Simulation summary

HSE06-D3(BJ)//r²SCAN+rVV10 predicts that the reaction Ru(CO)3(tmm·H)* + H2 → RuH(CO)3* + tmm·H2 on amorphous Al2O3 at a coverage of 7.2 OH/nm² after conversion of one O-H* site to O-Ru(CO)3(tmm·H)* by Ru(tmm)(CO)3 with no gaseous byproduct (1.11 nm² cell) (remark: not checked against measurements; one patch of a glass that a learned potential made; the precursor's own reaction is doubtful; the slab has a lower form) has an activation barrier (from the adsorbed state) of 1.39 eV, a transition-state energy (relative to the separated reactants) of 1.25 eV, a reaction energy (from the separated reactants to the adsorbed products) of -0.60 eV, a reaction energy (from the separated reactants to the separated products) of 0.93 eV, a reaction energy (from the separated reactants to the separated products, with the surface annealed) of -0.72 eV and a desorption energy of the gaseous product of 1.53 eV.
r²SCAN+rVV10 predicts that the reaction Ge-H* + SiH3Cl → Ge-Cl* + SiH4 on Ge(100)-(2×1):H with one H per dimer atom (1.28 nm² cell) (remark: not checked against measurements) has a reaction energy (from the separated reactants to the adsorbed products) of -0.08 eV, a reaction energy (from the separated reactants to the separated products) of 0.08 eV and a desorption energy of the gaseous product of 0.17 eV.
harmonic transition-state theory on r²SCAN+rVV10//rev-vdW-DF2 gives *SiI3CH2CHCH2 → *SiI2CH2CHCH2 + *I on CoSi2(111) (Si-terminated) (remark: the same calculation in rev-vdW-DF2 missed its lab check on barriers) a log10 of the forward rate constant in s⁻¹ (200 °C) of 7.2, a log10 of the forward rate constant in s⁻¹ (300 °C) of 8.2, a log10 of the forward rate constant in s⁻¹ (400 °C) of 8.8, a log10 of the backward rate constant in s⁻¹ (300 °C, per site at unit coverages) of -7.4 and a log10 of the reaction probability per collision from the gas (300 °C) of -1.2.
r²SCAN with HSE06 band edges gives the O_i defect in GaN (gallium mononitride) (remark: a lower state may be missing; a further charge may be stable) a highest stable charge of 1 e and a lowest stable charge of -2 e.
r²SCAN + a Boltzmann size-effect model predicts that AlB2-type magnesium diboride (P6/mmm) ((10-11) top surface, current in that plane and perpendicular to [-12-10], single crystal with fully diffuse surfaces) (remark: not checked against measurements; its bulk resistivity comes from a calculation that missed its lab check) has a square-wire resistivity at 295 K (5 nm wide) of 25.7 μΩ cm, a square-wire resistivity at 295 K (10 nm wide) of 15.9 μΩ cm and a square-wire resistivity at 295 K (20 nm wide) of 10.9 μΩ cm.
HSE06 on r²SCAN geometries gives a Zn atom (bonded to 4 O at 1.89 to 2.10 Å) in a-InGaZnO4 at a low density of 4.75 g/cm³ (defect-free, quenched sample 8) (remark: such values missed their lab check; a learned potential made the glass) a quadrupole coupling C_Q of ⁶⁷Zn of -22.1 MHz.
r²SCAN on r²SCAN+rVV10 geometries gives the reaction B-N + H2O → B-OH + H-N of one molecule with one B-N bond in amorphous SiBCN (hydrogen content 8 at.%, cell composition Si28B24N54C8H10) (at one 1.43 Å bond picked as typical, with the attacked B bonded to 3 N, and the leaving N to 3 B at angles of 111° and 123° to the bond) (remark: barely checked against measurements; the glass is a bond-switching model; this glass's gap and easiest reactions may be those of defects; probably about 0.2 eV too low, to judge by coupled cluster on molecules; the attacked bond doesn't fully break) a transition-state energy (relative to the free gas and the empty glass) of 1.14 eV and an activation barrier (from the molecule's lowest state beside the bond) of 1.63 eV.
r²SCAN+rVV10 predicts that the reaction MoO2Cl2 → MoO2Cl* + Cl* (dissociative adsorption) on adsorbate-free Al(111) (1.10 nm² cell) (remark: not checked against measurements; a structure isn't fully relaxed) has a reaction energy (from the separated reactants to the product) of -2.32 eV.